First-principles data

| compound | case | functional | remark | energy referenced to the polar Pca21 structure [meV per formula unit] |
|---|---|---|---|---|
| t-phase (P42/nmc) HfO2 with Gd and Sc dopants on 3.12% and 3.12% of the cation sites and compensating vacancies on 1.56% of the O sublattice | no applied stress, one SQS realization with cell contents Hf30GdScO63 | r²SCAN | the same calculation in r2SCAN+rVV10 missed its lab check; the tetragonal cell is distorted, and is tetragonal only on average | 37.4 |
| antipolar orthorhombic (Pbca) Hf0.5Zr0.5O2 with Sn on 6.25% of the cation sites | stress-free, one quasi-random Hf15Zr15Sn2O64 cell | LDA | not checked against measurements | -15.0 |
| antipolar orthorhombic (Pbca) HfO2 with Ce on 6.25% of the cation sites, with the dopants filling adjacent cation planes in turn, normal to the polar phase's c axis | Hf30Ce2O64 periodic cell, no epitaxial constraint, relaxed lattice | LDA | not checked against measurements | -15.4 |
| t-phase (P42/nmc) ZrO2 with Gd and Si dopants on 6.25% and 3.12% of the cation sites and compensating vacancies on 1.56% of the O sublattice | no applied stress, one SQS realization with cell contents Zr29Gd2SiO63 | GGA-PBEsol | the same calculation in r2SCAN+rVV10 missed its lab check | -33.6 |
| t-phase (P42/nmc) ZrO2 with La and Ti dopants on 6.25% and 3.12% of the cation sites and compensating vacancies on 1.56% of the O sublattice | no applied stress, one SQS realization with cell contents Zr29La2TiO63 | LDA | the same calculation in r2SCAN+rVV10 missed its lab check | -25.8 |
| monoclinic ZrO2 (P21/c) alloyed with Ce at 6.25% of the metal sites | no applied stress, one SQS realization with cell contents Zr30Ce2O64 | HSE06 on r2SCAN+rVV10 geometries | not checked against measurements | -49.5 |
| orthorhombic antipolar Hf0.5Zr0.5O2 (space group No. 61, Pbca) containing iron on 12.5% of its cation sites and charge-balancing oxygen vacancies on 3.12% of its O sites | no applied stress, one SQS realization with cell contents Hf14Zr14Fe4O62 | LDA | not checked against measurements | -2.7 |
| ZrO2 with the monoclinic P21/c structure, Co acceptors on 9.38% of the cation sublattice, O-site vacancies (4.69%) providing charge compensation | no applied stress, one SQS realization with cell contents Zr29Co3O61 | LDA | not checked against measurements | -34.5 |
| tetragonal (P42/nmc) HfO2 with Lu on 3.12% of the cation sites and Nb on 3.12% of the cation sites | stress-free, one quasi-random Hf30LuNbO64 cell | GGA-PBEsol | the same calculation in r2SCAN+rVV10 missed its lab check | 66.7 |
| antipolar orthorhombic (Pbca) ZrO2 with Ce on 12.5% of the cation sites, with the dopants clustered on neighbouring sites | Zr28Ce4O64 periodic cell, no epitaxial constraint, relaxed lattice | GGA-PBEsol | not checked against measurements | -5.7 |
| antipolar orthorhombic (Pbca) ZrO2 with In on 12.5% of the cation sites and Ta on 12.5% of the cation sites | stress-free, one quasi-random Zr24In4Ta4O64 cell | LDA | not checked against measurements | -13.3 |
| HfO2 in the antipolar Pbca phase with W substituting on 6.25% of cation sites and cation vacancies on 3.12% of cation sites compensating the charge | no applied stress, one SQS realization with cell contents Hf29W2O64 | r2SCAN+rVV10 | not checked against measurements | -12.8 |
| HfO2 (Pbcn, SG 60) with silicon at 3.12% of cation sites | no applied stress, one SQS realization with cell contents Hf31SiO64 | GGA-PBEsol | not checked against measurements | 42.7 |
| t-phase (P42/nmc) ZrO2 with Al and Ge dopants on 12.5% and 6.25% of the cation sites and compensating vacancies on 3.12% of the O sublattice | no applied stress, one SQS realization with cell contents Zr26Al4Ge2O62 | r²SCAN | the same calculation in r2SCAN+rVV10 missed its lab check; the polar phase is strongly distorted; the tetragonal cell is distorted, and is tetragonal only on average | -106.3 |
| monoclinic (P21/c) Hf0.5Zr0.5O2 with uncompensated vacancies on 1.56% of the O sites | stress-free, one quasi-random Hf16Zr16O63 cell | HSE06 on r2SCAN+rVV10 geometries | not checked against measurements | -59.3 |
| monoclinic (P21/c) HfO2 with Lu on 6.25% of the cation sites and Ta on 6.25% of the cation sites | stress-free, one quasi-random Hf28Lu2Ta2O64 cell | HSE06 on r2SCAN+rVV10 geometries | not checked against measurements | -64.5 |